Simulation summary

## Rb2LaReN4 (No. 82)
HSE06 hybrid DFT results
remark: doubtful: two programs disagree under PBEsol
length of lattice vector c: 8.861 Å
minimum first-shell distance around N: 1.817 Å
first-shell N bond distance (max.): 1.817 Å